## Ti(NMe2)4 adsorbed on bare GaN(10-10), molecular adsorption, coverage 1.01 nm⁻²
ωB97M-V//r2SCAN+rVV10 results
remark: not checked against measurements; partly dissociated, with a bond stretched by over 18%
adsorbate binding energy E_b (more negative = stronger binding): -4.33 eV

## step Ru(p-cymene)(C6H8)* → Ru(cyclo-C(CH(CH2)(CH3))CHCHC(CH3)CHCH)(C6H8)* + H* on Ru(10-15) + 5.9 NH/nm², 1.69 nm² cell, chd: 1,3-cyclohexadiene, cymene: p-cymene
harmonic transition-state theory on optB88-vdW//rev-vdW-DF2 results
remark: the same calculation in rev-vdW-DF2 missed its lab check on clean surfaces' barriers; the layer rearranges into a higher form than its reference, and a lower one may exist; the search may have missed a lower arrangement of the layer; a lower path, on which other bonds change too, may exist; may be too fast, as any rise to the separated fragments isn't counted
decadic logarithm of the reactive sticking coefficient at 300 °C in the absence of blocking by the layer: 0.0

## InAlP2 in the P-4m2 structure with 6.25% substitution of Al by Zn (6.8×10²⁰ cm⁻³), atomically ordered alloy, neutral dopants on a regular lattice, r2SCAN cell of the dopant-free crystal, SOC off
TASK on r2SCAN geometries results
remark: not checked against measurements
free-hole-to-acceptor ratio p/N_A: 1

## polar orthorhombic (Pca21) ZrO2 with Er on 6.25% of the cation sites and compensating vacancies on 1.56% of the O sites, (111) film, in-plane biaxial strain +2%, a single quasi-random Zr30Er2O63 configuration, best (lowest) unconstrained path found for reversing P in 32 f.u.
HSE06 on r2SCAN+rVV10 geometries results
remark: not checked against measurements
ferroelectric switching barrier: 8.2 meV per formula unit

## cubic Y2O3 [Ia-3, no. 206], Bi dopant on an Y site (Bi_Y), lowest-energy structure taken separately for each charge
r2SCAN results
remark: not checked against measurements
relaxation volume ΔV_rel of the +2 charge state, Fermi energy at the valence band edge: -1.9 Å^3
relaxation volume for q = +2, E_F at the CBM: 6.8 Å^3
biaxial strain coefficient of the formation energy ((001) plane, tensile strain positive) in charge state +2, Fermi energy at the valence-band maximum: 18 meV/%
lowest slope of formation energy vs. tensile strain among defect orientations, uniaxial stress along [110], charge +2, Fermi level at the valence band maximum: -1 meV/%
maximum strain derivative of the defect formation energy over orientations, uniaxial tension along [110], charge state +2, Fermi level at the VBM: 15 meV/%

## hafnium zirconium oxide HfZrO4 [Pc, no. 7], vacancy-W pair (V_Hf–W_Hf), polar orthorhombic phase, Hf and Zr in alternate (001) planes, charge -3, spin 1/2, about C1 symmetry, nucleus: Zr with 7 O at 2.03 to 2.26 Å, 3.42 Å from the atom with the most spin
HSE06 results
N↑ − N↓ in the atom's Voronoi cell: 0.007 electrons
integrated s spin density inside the atomic PAW sphere: 0.002 electrons
d-projected spin magnetization within the atom's PAW sphere: 0.005 electrons

## a-In–Ga–Zn–O with cation ratio In:Ga:Zn = 4:1:1, O atom (bonded to 2 In, 1 Ga and 1 Zn; 2.51 Å from the defect) at interstitial H (charge -1; as a hydroxyl; nearest metals Zn at 2.4 Å, In at 2.5 Å, Zn at 2.7 Å, In at 2.8 Å and In at 3.0 Å)
LAK on r2SCAN geometries results
remark: such values missed their lab check; a learned potential made the glass; it may ionize in a larger cell; metals trap two of the electrons, and in HSE06 such forms are almost never as stable as charge +1
¹⁷O quadrupole coupling constant (C_Q): -1.77 MHz

## bare θ-TaN(0001), ending in Ta, surface Ta atom (bonded to 3 N, and to 2 Cl of the adsorbate; level with the adsorbate-free surface's top heavy atom; one of 2 alike) beside reacted MoCl5 (split into Cl2Mo (on Ta) and 3 × Cl (on Ta)), surface coverage 1.12 nm⁻²
PBEsol ΔSCF on r2SCAN+rVV10 geometries results
remark: its lab check passed, but had no case like this; the surface is metastable, as it has a lower form; its calibration, in a metal, may not carry over; other products may be lower
Ta 4f7/2 BE (vs. E_F, one-point calibration to experiment): 23.01 eV

## gaseous GaCl2(OCH2CF3), name: dichloro(2,2,2-trifluoroethoxo)gallium
G0W0@ωB97X-D3(BJ)//ωB97X-D3(BJ) results
remark: not checked against measurements
vertical ionization energy from occupied level 14 (counted from the HOMO, degenerate levels as one): 17.7 eV
vertical ionization energy from occupied level 15 (counted from the HOMO, degenerate levels as one): 17.9 eV
vertical ionization energy from occupied level 16 (counted from the HOMO, degenerate levels as one): 19.8 eV
vertical ionization energy from occupied level 17 (counted from the HOMO, degenerate levels as one): 21.0 eV
vertical ionization energy from occupied level 18 (counted from the HOMO, degenerate levels as one): 22.9 eV
vertical ionization energy from occupied level 19 (counted from the HOMO, degenerate levels as one): 25.0 eV

## amorphous In-Zn oxide (In:Zn = 2:1), O atom (bonded to 2 In and 2 Zn; 2.52 Å from the defect) at an O vacancy holding one H (charge -1; as H on metal; the missing O was bonded to 3 In and 1 Zn; nearest metals In at 1.9 Å, In at 2.1 Å, In at 2.6 Å, Zn at 2.7 Å and In at 2.9 Å)
HSE06 on r2SCAN geometries results
remark: such values missed their lab check; a learned potential made the glass; it may ionize in a larger cell; metals trap two of the electrons, and in HSE06 such forms are almost never as stable as charge +1
¹⁷O quadrupole coupling constant (C_Q): 3.14 MHz

## cubic intermetallic PtAl2 [Fm-3m, no. 225], anti-site disordering, S_LRO = 0.74, versus 1 for the ordered crystal and 0 for random site occupancy
PBEsol results
closest Pt···Pt contact: 2.59 angstrom
closest Pt···Al contact: 2.36 angstrom
closest Al···Al contact: 2.58 angstrom

## rhombohedral zinc indium gallium oxide ZnInGaO4 [R3m, no. 160], Ti dopant on a Ga site (Ti_Ga), ordered approximant, net defect charge +1 e, 1×10²⁶ defects/m³, e-ph scattering omitted
HSE06 (partly with r2SCAN force constants) + T-matrix and Boltzmann transport results
remark: the same calculation in r2SCAN missed its lab check on dopants that give free carriers; the real, disordered material conducts heat much less well
average phonon-defect scattering rate at 1.5 THz due to the mass difference only: 0.048 ns⁻¹

## reaction Ni(Me-amd)2* → Ni(Me-amd)* + Me-amd* on Ni/Si-terminated NiSi(111) precovered with 7.8 Ni per nm², 1.54 nm² cell, Me-amd: N,N'-dimethylacetamidinate
harmonic transition-state theory on rev-vdW-DF2 results
remark: this method missed its lab check on clean surfaces' barriers; the surface itself rearranges; the saddle has no imaginary mode on a rigid slab; may be too fast, as any rise to the separated fragments isn't counted
log10 of the forward rate constant in s⁻¹ at 200 °C: 6.8
log10 of the forward rate constant in s⁻¹ at 300 °C: 7.7
log10 of the forward rate constant in s⁻¹ at 400 °C: 8.3

## otherwise H-covered Si(110), band of the Si-Cl stretch of Cl bonded to Si (mixed with the motion of the slab's own bonds; one mode per cell) at the reacting site after the step BCl3(g) → BCl2* + Cl* (at two bonded surface atoms (bare Si and bare Si)), 1.3 nm² cell
PBEsol results
remark: the product may have lower forms
harmonic normal-mode frequency: 501 cm⁻¹

## elementary step CH3CH2OH* → CH3CH2O* + H* on (CH3)3CN-covered Mo(110) with 2.9 preadsorbed (CH3)3CN per nm², A = 1.75 nm²
harmonic transition-state theory on r2SCAN+rVV10//rev-vdW-DF2 results
remark: the same calculation in rev-vdW-DF2 missed its lab check on clean surfaces' barriers; any barrier to entering the layer is left out
decadic logarithm of the reactive sticking coefficient at 300 °C in the absence of blocking by the layer: -0.9

## the reaction SiCl4* → SiCl3* + Cl* on Si-terminated Mo3Si(110) precovered with 8.9 Si per nm², 1.35 nm² cell
optB88-vdW//rev-vdW-DF2 results
remark: the same calculation in rev-vdW-DF2 missed its lab check on clean surfaces' barriers
E_TS − E_IS, with the adsorbed reactant as initial state: 1.12 eV
apparent activation barrier, referenced to the gas-phase reactant: 0.51 eV

## amorphous WO3, reaction W-O + HCl → W-Cl + H-O of one molecule with one W-O bond, at one 1.7 Å bond picked for a low transition state, with the attacked W bonded to 5 O, and the leaving O to 1 W
transition-state theory on r2SCAN+rVV10 results
remark: not checked against measurements; a learned potential made the glass; other bonds change too; its cells are open ones, with large voids; may be several orders of magnitude too high; the search is unsure in glasses with a metal; rough, as the saddle's unstable mode wasn't resolved; the attacked bond doesn't fully break; no tunnelling or back reaction
common logarithm of the rate constant in s⁻¹ at T = 25 °C, given a molecule neighboring the bond: 9.1
log10 of the reaction rate per bond in s⁻¹ at 25 °C, in equilibrium with the gas at 1 bar: 8.5

## complex of hydrogen with silicon-site copper close to where SiO2 meets (001)-oriented Si, in the silicon, 3.6 Å away from interface 1
r2SCAN results
remark: one site in one model; not checked against measurements
passivation energy relative to H2 molecules (negative if exothermic) with the Fermi level at Si midgap: -0.25 eV

## monoclinic Ga2O3, Fe-Be pair (Fe_Ga–Be_Ga), charge -1, spin 5/2, on the Ga site with 4 O at a mean 1.84 Å and the Ga site with 6 O at a mean 2.00 Å, about C1 symmetry, nucleus: O with 3 Ga at 1.87 to 2.08 Å and 1 Fe at 2.13 Å, 2.13 Å from the atom with the most spin
HSE06 results
principal component of A(¹⁷O) with the smallest absolute value: -6.78 MHz
intermediate-magnitude principal value of the ¹⁷O hyperfine tensor: -6.84 MHz
¹⁷O HFC principal value A_ii (greatest in magnitude): -14.3 MHz
core spin-polarisation contribution to A_iso(¹⁷O): 1.70 MHz

## a bilayer of GaSe-type Ga2SSe (S-Ga-Ga-Se from the bottom) on H-MoTe2 in AbA AbbA stacking, sites lettered from the bottom, anions in capitals, strained to a common lattice
r2SCAN+rVV10 results
remark: not checked against measurements
energy relative to AbA BccB stacking: 74.44 meV per unit cell
interlayer separation measured between the facing planes of atoms: 4.040 angstrom
electrostatic potential step Δφ across the slab (vacuum above minus below): 239.7 mV

## SiMe4 adsorbed on bare In0.5Ga0.5As(110), molecular adsorption, coverage 0.69 nm⁻²
ωB97M-V//r2SCAN+rVV10 results
remark: the same calculation in r2SCAN+rVV10 missed its lab check; the alloy is an ordered stand-in
adsorbate binding energy E_b (more negative = stronger binding): -0.60 eV

## diamond (C), O-O pair (O_C–O_C), charge +1, spin 1/2, about Cs symmetry, nucleus: C with 4 C at 1.49 to 1.55 Å, 1.49 Å from the atom with the most spin
r2SCAN on HSE06 geometries results
remark: in a test radical the isotropic part was over 25% off the all-electron value
isotropic ¹³C hyperfine coupling constant: -24.3 MHz
¹³C anisotropic hyperfine parameter b (A∥ = a + 2b): 0.87 MHz

## amidine HMe-amd (N,N′-dimethylacetamidine) on Co/Si-terminated CoSi2(110), HMe-amd: N,N'-dimethylacetamidine
detailed balance with unit sticking on rev-vdW-DF2 results
remark: this method missed its lab check on binding energies
log10 of the thermal desorption rate constant k_des in s⁻¹ at 200 °C: 0.3
log10 of the thermal desorption rate constant k_des in s⁻¹ at 300 °C: 3.7
log10 of the thermal desorption rate constant k_des in s⁻¹ at 400 °C: 6.0

## Ga-Zn-O in the amorphous phase (Ga:Zn at. ratio 1:1), Ga atom (bonded to 4 O; 3.78 Å from the defect) at an O vacancy (charge 0; the missing O was bonded to 1 Ga and 2 Zn; nearest metals Ga at 1.4 Å, Zn at 1.5 Å, Zn at 1.8 Å, Ga at 3.3 Å and Ga at 3.4 Å)
LAK on r2SCAN geometries results
remark: such values missed their lab check; a learned potential made the glass
⁷¹Ga quadrupole coupling C_Q (eQV_zz/h): -16.4 MHz

## reaction H2* + Cl* → HCl* + H* on Al-terminated Al3Ti(110) precovered with 11.4 Cl per nm², A = 1.4 nm²
harmonic transition-state theory on r2SCAN+rVV10//rev-vdW-DF2 results
remark: the same calculation in rev-vdW-DF2 missed its lab check on clean surfaces' barriers; the surface itself rearranges; the layer rearranges into a lower form than its reference; an adsorbed state may be short-lived; the layer has a lower arrangement that the search missed; the barrier may be far too high, as the path may not begin at the reactant's lowest pose; the layer rearranges into a higher form than its reference, and a lower one may exist; may include a further rebuilding of the surface; a lower path, on which other bonds change too, may exist; a lower path may have been missed
log10 of the reverse rate constant in s⁻¹ at 300 °C, per site at unit coverages: -8.5

## hydroxylated rutile SnO2(110), with 4.7 terminal OH and 4.7 bridging OH per nm², reaction O-ZnMe* + H2O → O-Zn(OH)* + CH4 (co-reactant's ligand exchange; following O-H* + ZnMe2 → O-ZnMe* + CH4; the grafted Zn is bonded to one O and one OH of the surface), 1.29 nm² cell
r2SCAN+rVV10 results
remark: this method missed its lab check on barriers; other bonds change too; sensitive to the slab's thickness
ΔE‡_rev (adsorbed products): 1.44 eV

## In-Zn-O in the amorphous phase (In:Zn at. ratio 1:1), O atom (bonded to 1 In and 2 Zn at 1.85 to 2.02 Å), no defects, quench #6
HSE06 on r2SCAN geometries results
remark: such values missed their lab check; a learned potential made the glass
¹⁷O quadrupole coupling constant (C_Q): 5.12 MHz

## reactant complex of the gas-phase silylation Cu(P(CH3)3)(acac) + Si2H6 → Cu(P(CH3)3)(SiH3) + SiH3OC(CH3)(CHC(CH3)(O)), singlet; acac: acetylacetonate
ωB97X-D3(BJ) results
entropy with respect to the infinitely separated reactants (298 K, 1 bar): -168.4 J/(mol K)
total Hirshfeld charge of the reactant 1 fragment: 0.12 e

## amorphous In-Ga oxide (In:Ga = 1:2), O atom (bonded to 1 In and 3 Ga; 3.13 Å from the defect) at an O vacancy (charge 0; the missing O was bonded to 3 In and 1 Ga; nearest metals Ga at 1.8 Å, In at 2.0 Å, In at 2.0 Å, In at 2.8 Å and In at 3.6 Å)
r2SCAN results
remark: not checked against measurements; a learned potential made the glass; with the core hole its sign may differ
initial-state contribution to the O 1s binding energy shift from the average over O atoms in the defect-free film: 0.03 eV
ΔE_B(O 1s, initial state) with respect to the same site in the defect-free cell: -0.03 eV

## ferroelectric LiTaO3, Cd dopant on a Ta site (Cd_Ta)
r2SCAN results
remark: this charge state isn't settled
Cd–O nearest-neighbour bond length for charge +3: 2.12 angstrom
off-center distance of the Cd dopant, charge state +3: 0.05 angstrom
Cd–O nearest-neighbour bond length for charge +2: 2.08 angstrom
off-center distance of the Cd dopant, charge state +2: 0.08 angstrom
Cd–O nearest-neighbour bond length for charge -1: 2.12 angstrom
off-center distance of the Cd dopant, charge state -1: 0.03 angstrom

## OH-covered a-SiO2 with 4.1 OH nm⁻², reaction O-H* + O-SnCl3* → (O)2SnCl2* + HCl (later ligand exchange; following O-H* + SnCl4 → O-SnCl3* + HCl; the grafted Sn is bonded to one O and one OH of the surface), surface supercell of 1.45 nm²
RPBE//r2SCAN+rVV10 results
remark: r2SCAN+rVV10 missed its lab check on barriers; one patch of a glass that a learned potential made
activation energy: 0.93 eV
ΔE‡_rev (adsorbed products): 0.39 eV
ΔE‡_overall, largest rise from any state to a subsequent one, desorption step included: 0.93 eV

## TaCl5 adsorbed on Si-terminated TaSi2(10-12) precovered with 11.8 Si per nm², 1.53 nm² cell
optB88-vdW//rev-vdW-DF2 results
remark: the same calculation in rev-vdW-DF2 missed its lab check on clean surfaces; a ligand has nearly left the adsorbed molecule
adsorption energy ΔE_ads (exothermic negative): -1.35 eV